First-principles data

Q: What does GGA-PBE give for Mg1 Mn2 S4 (Fd-3m)?
A: The density of states within about 0.4 eV of the Fermi energy is 0.579 states/eV per atom, the spin polarization around the Fermi energy is -84.99 % and the maximum local spin moment is 1.975 Bohr magnetons.

Task: estimate the GGA-PBEsol result for W2GeSiO8 (Cmmm) (on the lattice of Hf2GeSiO8).
Answer: density of states within about 0.4 eV of the Fermi energy 0.230 states/eV per atom

Q: What does GGA-PBEsol give for Ag1 Al1 Pt2 W12 (P2/m)?
A: The density of states within about 0.4 eV of the Fermi energy is 0.720 states/eV per atom.

Task: estimate the DFT-LDA result for Ca1 Mn1 O4 Sn1 (Imma) (+3% uniaxial strain along [100], other dimensions held) (remark: doubtful).
Answer: density of states within about 0.4 eV of the Fermi energy 0.159 states/eV per atom and spin polarization around the Fermi energy 58.52 %

Q: What does r²SCAN give for YTaAg2Cu8 (R3m) (-2% biaxial strain in the (0001) plane)?
A: The density of states within about 0.4 eV of the Fermi energy is 0.398 states/eV per atom, the E(ε) − E(0) is 10.29 meV per atom and the average in-plane stress (tensile positive) is -5.776 GPa.

Q: What does GGA-PBE give for Hg1 Si4 (Fmmm)?
A: The density of states within about 0.4 eV of the Fermi energy is 0.334 states/eV per atom.

Task: estimate the vdW-DF-cx result for Mn1 Ni1 S2 (Fd-3m) (remark: doubtful).
Answer: density of states within about 0.4 eV of the Fermi energy 0.620 states/eV per atom, spin polarization around the Fermi energy -1.34 % and maximum local spin moment 3.417 Bohr magnetons

Task: estimate the r²SCAN result for Fe2 Mn1 Ni5 Pd4 (Pmm2) (-2% biaxial strain in the (001) plane).
Answer: density of states within about 0.4 eV of the Fermi energy 0.549 states/eV per atom, spin polarization around the Fermi energy -49.11 % and maximum local spin moment 3.716 Bohr magnetons

Task: estimate the r²SCAN+rVV10 result for C2 Ta1 Ti1 (Fd-3m).
Answer: density of states within about 0.4 eV of the Fermi energy 0.272 states/eV per atom

Q: What does r²SCAN give for Ti5V3Si8 (Cmmm) (+3% uniaxial strain along [001], other dimensions held)?
A: The density of states within about 0.4 eV of the Fermi energy is 0.661 states/eV per atom.

Q: What does GGA-PBEsol give for VNbO4 (Pc) (-1.6% biaxial strain in the (001) plane)?
A: The density of states within about 0.4 eV of the Fermi energy is 0.410 states/eV per atom, the spin polarization around the Fermi energy is 70.07 %, the maximum local spin moment is 1.612 Bohr magnetons, the E(ε) − E(0) is 6.823 meV per atom and the average in-plane stress (tensile positive) is -5.997 GPa.

Q: What does r²SCAN give for Ta5V2C6Si (R3m) (+2% biaxial strain in the (0001) plane)?
A: The density of states within about 0.4 eV of the Fermi energy is 0.459 states/eV per atom, the E(ε) − E(0) is 14.60 meV per atom and the average in-plane stress (tensile positive) is 9.992 GPa.